Computed values

Formula & Space group & System & Functional & Remark & Result \\
\hline
tetragonal chalcocite (Cu$_2$S) & - & uniaxial strain ε = +0.5% along [110] & DFT (PBEsol) & - & energy relative to the unstrained structure 0.087 meV/atom; σ$_{uniaxial}$ (tensile > 0) 0.411 GPa \\
CuGaO2 & Cmc21 & +1.5% biaxial strain in the (010) plane & rev-vdW-DF2 & - & energy relative to the unstrained structure 1.259 meV/atom; mean in-plane normal stress in the tension-positive convention 1.310 GPa \\
trigonal Mg$_2$ZnO$_3$ & P-3m1, No. 164 & uniaxial strain ε = +2% along [0001] & PET-OMAD-S (machine-learned potential) & - & energy relative to the unstrained structure 3.536 meV/atom; σ$_{uniaxial}$ (tensile > 0) 5.945 GPa \\
cubic LaH$_3$ & - & uniaxial strain ε = +1% along [110] & DFT (PBE) & - & energy relative to the unstrained structure 0.172 meV/atom; σ$_{uniaxial}$ (tensile > 0) 0.572 GPa \\
K2PtSeS & Pmmm & -2.4% biaxial strain in the (001) plane, other dimensions held & DFT (LDA) & - & energy relative to the unstrained structure 11.88 meV/atom; mean in-plane normal stress in the tension-positive convention -3.417 GPa \\
orthorhombic SnSiO$_4$ & Cmmm, No. 65 & uniaxial ε_[001] = +1%, ε$_⊥$ = 0 & DFT (PBEsol) & - & energy relative to the unstrained structure 1.396 meV/atom; σ$_{uniaxial}$ (tensile > 0) 4.790 GPa \\
tetragonal HfZrO$_4$ & P-4m2, No. 115 & +1.6% (001) biaxial strain, out-of-plane dimension fixed & SevenNet-0+D3(BJ) (machine-learned potential) & - & energy relative to the unstrained structure 9.982 meV/atom; mean in-plane normal stress in the tension-positive convention 8.706 GPa \\
rhombohedral Si$_5$CGe$_4$ & R3m, No. 160 & uniaxial strain ε = +2% along [0001] & MACE-MPA-0 (machine-learned potential) & - & energy relative to the unstrained structure 3.029 meV/atom; σ$_{uniaxial}$ (tensile > 0) 2.475 GPa \\
TaWTe8 & P422 & -0.5% uniaxial strain along [001] & SevenNet-0 (machine-learned potential) & doubtful: it relaxed to a cell whose proportions differ from the given one's by over 8% & energy relative to the unstrained structure 0.048 meV/atom; σ$_{uniaxial}$ (tensile > 0) -0.088 GPa \\
rhombohedral B$_2$NP & R3m, No. 160 & (0001)-plane biaxial strain: -2% & DFT (LDA) & - & energy relative to the unstrained structure 11.97 meV/atom; mean in-plane normal stress in the tension-positive convention -11.30 GPa \\
orthorhombic CoPdGe$_2$ & Pmn2$_1$, No. 31 & uniaxial strain ε = +1.5% along [100] & PET-MAD-S 1.6 (machine-learned potential) & - & energy relative to the unstrained structure 1.297 meV/atom; σ$_{uniaxial}$ (tensile > 0) 1.567 GPa \\
stannite Cu$_2$CdGeSe$_4$ & I-42m, No. 121 & (001)-plane biaxial strain: -1.2% & DFT (r2SCAN) & - & energy relative to the unstrained structure 1.638 meV/atom; mean in-plane normal stress in the tension-positive convention -0.900 GPa \\
monoclinic Co$_3$Ni$_2$Si$_{10}$ & C2/m, No. 12 & +2.25% [010]/[001] shear strain & PET-OMat-S (machine-learned potential) & - & energy relative to the unstrained structure 1.001 meV/atom; shearing stress (τ) 1.113 GPa \\
monoclinic TaWGe$_2$Si$_2$ & C2/m, No. 12 & (010)-plane biaxial strain: +1% & DFT (PBEsol) & - & energy relative to the unstrained structure 3.037 meV/atom; mean in-plane normal stress in the tension-positive convention 3.481 GPa \\
B2AlP2As & P3m1 & +2.4% uniaxial strain along [0001] & TPSS & - & energy relative to the unstrained structure 7.331 meV/atom; σ$_{uniaxial}$ (tensile > 0) 6.367 GPa \\
orthorhombic Y$_2$Re$_4$SiGeC$_2$ & Amm2, No. 38 & -3.6% (001) biaxial strain, out-of-plane dimension fixed & DFT (r2SCAN) & doubtful & energy relative to the unstrained structure 67.11 meV/atom \\